Calculated properties

Crystal	System	Functional	Remark	log10(r_net / s⁻¹) per site at 150 °C, competing reactions neglected	log10(r_net / s⁻¹) per site at 250 °C, competing reactions neglected	log10(r_net / s⁻¹) per site at 350 °C, competing reactions neglected
amorphous SiO2 with 4.1 OH per nm²	reaction O-H* + HfCl4 → O-HfCl3* + HCl at a full inhibitor layer of trimethoxy(propyl)silane (bound by Si(nPr)(OMe)3 + H* → SiC5H13O2* + CH4O; 2.8 per nm²), less one molecule per cell,, 1.45 nm² cell, gas at 10 Pa	transition-state theory on r2SCAN+rVV10	not checked against measurements; an unconfirmed saddle; one patch of a glass that a learned potential made; the separated products may be too high; the slab has a lower form; with estimated vibrations	4.2	4.1	4.1